DFT results

Task: estimate the r2SCAN meta-GGA result for the (100) surface of Ba2Cu2O3 (C2/m) (6.5 Å film).
Answer: calculated smallest direct gap 2.035 eV

Task: estimate the r2SCAN meta-GGA result for K3Na2I5 (Immm).
Answer: calculated smallest direct gap 4.402 eV

Task: estimate the HSE06 hybrid DFT result for In₃SbS₆ (No. 11).
Answer: calculated smallest direct gap 2.323 eV

Q: What does HSE06+D3 give for ordered In₀.₅Ga₀.₅S (No. 8)?
A: The calculated smallest direct gap is 2.856 eV.

Task: estimate the evGW0@r2SCAN result for PbZnTe₂ (No. 156).
Answer: calculated smallest direct gap 0.981 eV

Task: estimate the BEEF-vdW result for the (110) surface of Cu2CdSiS2Se2 (Fmm2) (8.3 Å film).
Answer: calculated smallest direct gap 0.437 eV

Q: What does rSCAN give for the (010) surface of Mg2Cd2HgS5 (Cm) (8.2 Å film)?
A: The calculated smallest direct gap is 2.413 eV.

Task: estimate the HISS result for AcGaF₆ (11-20) (No. 166) (3.6 Å film).
Answer: calculated smallest direct gap 8.975 eV

Q: What does r2SCAN meta-GGA give for InAlAsSb (100) (No. 31) (15.1 Å film)?
A: The calculated smallest direct gap is 1.337 eV.

Q: What does r2SCAN meta-GGA give for TlCuZrSe₃ (110) (No. 63) (7.4 Å film)?
A: The calculated smallest direct gap is 1.400 eV.

Q: What does HISS give for Y₂ScIn₃Se₆ (010) (No. 12) (12.0 Å film)?
A: The calculated smallest direct gap is 1.842 eV.

Task: estimate the r2SCAN meta-GGA result for CsLaTe₂ (11-20) (No. 160) (11.7 Å film).
Answer: calculated smallest direct gap 1.849 eV